DFT results

Within BEEF-vdW, Pd substituting for Ru in La2RuNi3Si4 in P-4m2 (1 in 4) is found to have a N(E) within ~0.4 eV of EF of 0.546 states/eV per atom.
Sn4Ge3Si3 in Imm2 was studied in r2SCAN+D3(BJ), where its N(E) within ~0.4 eV of EF equals 0.061 states/eV per atom.